With transition-state theory on PBEsol with r²SCAN+rVV10's prefactor, we obtain for a single In adatom at an A step (with a square microfacet) of Au(111) (remark: the same calculation in r2SCAN+rVV10 missed its lab check on barriers; the prefactor is assumed, and may be tenfold off) a push-out rate per path for descending the step at 25 °C of 3.5e+09 s⁻¹, a push-out rate per path for descending the step at 100 °C of 1.1e+10 s⁻¹ and a push-out rate per path for descending the step at 250 °C of 4e+10 s⁻¹.

Calculations on the reaction YCl3(en)* + 3 H* (on O) → Y vacancy holding 3 H + YCl3(en)(g) (en = ethylenediamine) at a top Y atom (originally bonded to 5 O) on clean Y2O3(111) surface of the bixbyite phase (1.94 nm² surface cell) with rev-vdW-DF2//r²SCAN+rVV10 (remark: not checked against measurements; a state may be metastable) yield an energy required for desorption of the etch product of 5.60 eV.

Calculations on the reaction SiH3N(CH3)2* → SiH2N(CH3)2* + H* on Co/Si-terminated CoSi(100) precovered with 3.4 CO per nm² (1.17 nm² cell) with harmonic transition-state theory on r²SCAN+rVV10//rev-vdW-DF2 (remark: the same calculation in rev-vdW-DF2 missed its lab check on clean surfaces' barriers; an adsorbed state may be short-lived; it may split as it lands; the slab's lower magnetic state isn't used; may be too fast, as any rise to the separated fragments isn't counted) yield a log10(kf/s⁻¹) at 200 °C of 12.2, a log10(kf/s⁻¹) at 300 °C of 12.4 and a log10(kf/s⁻¹) at 400 °C of 12.6.

With r²SCAN+rVV10, we obtain for the band of the O-H stretch of hydrogen-bonded OH bonded to Si (one mode per cell) at the reacting site after the step B-O-H* + HfCl4 → B-O-HfCl3* + HCl (earlier: BCl3 binds at O-H and loses Cl as HCl, then H2O replaces the grafted group's Cl with OH, releasing HCl (twice)) on α-cristobalite SiO2(101) with a single-silanol density of 4.9 nm⁻² (cell area 1.6 nm²) (remark: not checked against measurements; the product may have lower forms) an IIR per cell (E ⊥ surface) of 210 km/mol.

Calculations on an α-In2Se3-type monolayer of AlInSe3 (Se-Al-Se-In-Se from the bottom) (the polar form is the one with its fourfold metal below, uniform polarization reversal at fixed lattice, starting with the fourfold metal below and sixfold above, s is the path length over all atoms) with r²SCAN+rVV10 (remark: not checked against measurements) yield a relative energy at s = 4.73 Å of 193.9 meV per 5-atom cell.

Calculations on Ti(CH3)2Cp2 adsorbed on Si-terminated C54-TiSi2(111) precovered with 7.7 CH3 per nm² (surface cell area 1.82 nm²) with rev-vdW-DF2 (remark: this method missed its lab check on clean surfaces; the surface itself rearranges) yield an adsorption energy E_ads (negative = bound) of -0.58 eV and a coverage-induced change in adsorption energy from the clean surface (positive if weaker) of 0.10 eV.

With DD-PBE0 on HSE06 geometries, we obtain for Co replacing Si in sinoite (disilicon dinitride oxide) (charge 0, spin 5/2, about C1 symmetry, nucleus: Si with 1 O at 1.62 Å and 3 N at 1.71 to 1.73 Å, 3.06 Å from the atom with the most spin) (remark: the isotropic part lacks core polarization) a ²⁹Si isotropic hyperfine coupling constant of -1.32 MHz and a ²⁹Si anisotropic hyperfine parameter b (with A∥ = a + 2b) of -0.58 MHz.

With r²SCAN+rVV10 on rescaled r²SCAN geometries, we obtain for a Cl interstitial defect in ZrSi2 (zirconium disilicide) in Cmcm, #63 (most stable configuration, Cl chemical potential from HCl (reactant) and H2 (product)) (remark: not checked against measurements) a heat of solution without zero-point correction of 4.67 eV and a solution energy including r2SCAN zero-point energy of 4.67 eV.